Q: What does r2SCAN give for a Ga atom (neighbours O at 1.81, 1.84 and 1.87 Å; nearest metal Ga at 2.87 Å; 1.84 Å from the defect) with the most spin in its sphere at an O vacancy (charge +1; the missing O was bonded to 1 In, 2 Ga and 1 Zn; nearest metals Ga at 1.8 Å, Zn at 2.1 Å, In at 2.3 Å, Ga at 2.3 Å and Ga at 3.4 Å) in amorphous InGaZnO4 (remark: not checked against measurements; a learned potential made the glass; it may ionize in a larger cell; this method's Ga and In couplings were 30 to 70% too small in two measured radicals; the isotropic part lacks core polarization; this form is never the stable one in HSE06)?
A: The isotropic ⁶⁹Ga hyperfine coupling is 1580 MHz, the principal ⁶⁹Ga hyperfine value (smallest in size) is 1526 MHz, the principal ⁶⁹Ga hyperfine value (middle in size) is 1529 MHz and the principal ⁶⁹Ga hyperfine value (largest in size) is 1684 MHz.

Q: What does HSE06 on r²SCAN geometries give for a Ga atom (neighbours O at 1.85, 1.86 and 1.90 Å; nearest metal Ga at 2.87 Å; 1.68 Å from the defect) with the most spin in its sphere at an O vacancy (charge +1; the missing O was bonded to 3 Ga; nearest metals Ga at 1.7 Å, Ga at 2.0 Å, Ga at 2.3 Å, Ga at 3.1 Å and Ga at 3.6 Å) in amorphous Ga2O3 (remark: not checked against measurements; a learned potential made the glass; this method's Ga and In couplings were 30 to 70% too small in two measured radicals; the isotropic part lacks core polarization; this form is never the stable one in HSE06)?
A: The isotropic ⁶⁹Ga hyperfine coupling is 1956 MHz, the principal ⁶⁹Ga hyperfine value (smallest in size) is 1886 MHz, the principal ⁶⁹Ga hyperfine value (middle in size) is 1893 MHz and the principal ⁶⁹Ga hyperfine value (largest in size) is 2090 MHz.